First-principles data

The (010) surface of CsTlCu2Cl4 (I222) (4.0 Å film) was studied in vdW-DF2, where its ionization potential equals 6.01 eV.
Within PBEsol, the (110) surface plane of Hf-Mn-Pd compound Hf₃Mn₂Pd (P4/mmm, #123) (film thickness 4.5 Å) is found to have a γ_surf of 2.06 J m⁻².
Within LDA, a (11-20)-oriented KBiSTe surface (R3m, #160) (film thickness 8.6 Å) (remark: doubtful: it includes the strain energy of another functional's geometry) is found to have a γ_surf of 0.50 J m⁻².
The (100) surface of avogadrite (KBF4) (Pnma) (4.3 Å film) was studied in vdW-DF3-opt2 (remark: doubtful: it includes the strain energy of another functional's geometry), where its γ_surf equals 0.24 J m⁻².
N substituting for O (next to 1 W) in WO3 (P63/mcm) (1 in 18) was studied in r2SCAN, where its calculated maximum bandgap in the neighbourhood of the Fermi energy equals 0.506 eV and its calculated gap between the highest occupied and lowest unoccupied levels equals 0.506 eV. When undoped WO3 (monoclinic, P21/c) is measured, the band gap is 2.8 eV.
Within HSE06, a neutral W vacancy in WRuNi2 (P4/mmm) (32-atom cell, from the pure elements) (remark: doubtful: it includes the strain energy of another functional's geometry) is found to have a formation energy of 1.52 eV.
SnAu₂SbBi₂ (Cm, #8) was studied in HSE06, where its atomic volume equals 27.5 Å³ per atom.
The (001) surface of Ni2HfSi (Pmma) (6.0 Å film) was studied in vdW-DF-cx, where its WF equals 3.68 eV.
Within r2SCAN, a neutral Co vacancy (VCo) in magnesium cobalt chromium sulfide (MgCoCrS₄) (Imma, #74) (relative to the pure elements, supercell of 28 atoms) (remark: doubtful: it includes the strain energy of another functional's geometry) is found to have a formation energy of 3.86 eV.
Within HISS, the (100) surface of EuC2 (I4/mmm) (5.7 Å film) is found to have a calculated VBM–CBM gap of 0.00 eV.
Within MVS, manganese cobalt antimonide (MnCoSb) (Fm-3m, #225) is found to have a near-Fermi-level density of states (DOS, window half-width ≈ 0.4 eV) of 0.452 states/eV per atom, an electron spin polarization in an energy window around EF of 16.22 % and a largest local spin magnetic moment μ_spin of 3.786 Bohr magnetons.
barium zirconium tin oxide (BaZrSn₂O₇) (C2, #5) was studied in r2SCAN, where its hole conductivity effective mass (directional harmonic mean) equals 2.999 m₀.
A (110) film of HfTi2Se (about 10 Å thick (on the ordered crystal's own axes)) was studied in PBEsol, where its near-Fermi-level density of states (DOS, window half-width ≈ 0.2 eV) equals 0.823 states/eV per atom.
Within PBEsol, the (11-20) surface of BaPdCuGa (R3m) (8.7 Å film) is found to have a γ_surf of 0.91 J m⁻².
A (100)-oriented film of ordered Cd₀.₆Zn₀.₄S (~8 Å thick ({110} of the parent cubic lattice), outermost S replaced by O) was studied in PBEsol, where its ionization potential equals 5.56 eV.
The (10-10) surface plane of Au-Al compound Au₅Al (P-62m, #189) (film thickness 8.6 Å) was studied in HSE06, where its calculated VBM–CBM gap equals 0.00 eV.
A neutral Pd vacancy (VPd) (site 2 of 3) in strontium calcium palladium antimonide (Sr₂CaPd₄Sb₃) (P-4m2, #115) (supercell of 30 atoms) was studied in r2SCAN+SOC, where its near-Fermi-level density of states (DOS, window half-width ≈ 0.4 eV) equals 0.428 states/eV per atom.
Within r2SCAN, Ca2LaCu4Ga2 (C2/m) is found to have a ΔHf of -0.32 eV per atom.
Within SOGGA, the (110) surface plane of Au-Ag-Cu compound Au₂Ag₃Cu₂ (Cmmm, #65) (film thickness 12.0 Å) is found to have a near-Fermi-level density of states (DOS, window half-width ≈ 0.2 eV) of 0.292 states/eV per atom.
Within PBEsol, Na₂GeO₃ (Cm, #8) (remark: doubtful: it relaxed to a cell whose proportions differ from the given one's by over 8%) is found to have a calculated maximum bandgap in the neighbourhood of the Fermi energy of 3.050 eV and a calculated gap between the highest occupied and lowest unoccupied levels of 3.050 eV.
FeSi₄As₃P (P1, #1) was studied in r2SCAN, where its atomic volume equals 17.4 Å³ per atom.
Ca substituting for Ba in Ba3W2O9 (R-3c) (1 in 6) was studied in vdW-DF2, where its calculated maximum bandgap in the neighbourhood of the Fermi energy equals 3.557 eV and its calculated gap between the highest occupied and lowest unoccupied levels equals 3.557 eV.
Within HSE06, MgCd₇Se₄Te₄ (P3m1, #156) (well-separated dopants) is found to have a unit-cell edge length a of 8.965 Å, a unit-cell parameter c of 14.62 Å and a shortest Mg···Mg pair distance d_min of 6.184 Å.
Neutral Au on the Ag site (AuAg) (site 1 of 3) in Au-Ag-Bi compound Au₄Ag₃Bi (Pmma, #51) (relative to the pure elements, supercell of 32 atoms) was studied in SCAN+rVV10 (remark: doubtful: it includes the strain energy of another functional's geometry), where its formation energy equals 0.12 eV.
Within HSE06, magnesium tungsten oxide (MgW₂O₆) (Pmn2₁, #31) is found to have a near-Fermi-level density of states (DOS, window half-width ≈ 0.4 eV) of 0.268 states/eV per atom.
a (11-20)-oriented ordered MgSe₀.₅Te₀.₅ surface (P3m1, #156) (film thickness 8.8 Å) was studied in SevenNet-0 (machine-learned potential), where its γ_surf equals 0.31 J m⁻².
ZnCo5Al3Si6 (C2/m) (middle pair) was studied in PBEsol, where its near-Fermi-level density of states (DOS, window half-width ≈ 0.4 eV) equals 0.254 states/eV per atom.
Within SevenNet-l3i5+D3(BJ) (machine-learned potential), a sheet of SiTe (Cmc21) (1 layer) (remark: doubtful) is found to have a ΔHf of 0.04 eV per atom.
Within BLYP, magnesium zinc oxide (Mg₄Zn₃O₇) (Imm2, #44) is found to have a calculated maximum bandgap in the neighbourhood of the Fermi energy of 2.507 eV and a calculated gap between the highest occupied and lowest unoccupied levels of 2.507 eV.
The (110) surface of WPtNi (I4mm) (9.6 Å film) was studied in LDA, where its WF equals 5.20 eV.
The (100) surface plane of cadmium mercury telluride (CdHg₂Te₃) (I-4m2, #119) (film thickness 4.6 Å) was studied in r2SCAN, where its calculated minimum direct band gap equals 1.662 eV.
Within HSE06, Cs₂Ca₂AsSb (P4mm, #99) is found to have an atomic volume of 40.6 Å³ per atom.